Computed values

According to HSE06 hybrid DFT, the nitrogen-fluorine pair ($\mathrm{N_{C}}$–$\mathrm{F_{C}}$) in 4H-SiC (4H polytype, charge +1, spin 1/2, on the hexagonal site of C and the quasi-cubic site of C, about C1 symmetry, nucleus: C with 4 Si at 1.86 to 1.90 Å, 1.86 Å from the atom with the most spin) (remark: this charge is never the stable one) has a principal ¹³C hyperfine coupling constant of smallest magnitude of 27.7 MHz, a middle principal component of the carbon-13 HFC tensor (ordered by magnitude) of 29.0 MHz, a principal ¹³C hyperfine coupling constant of largest magnitude of 41.3 MHz and a core-polarization contribution to the ¹³C isotropic hyperfine coupling constant of -3.18 MHz.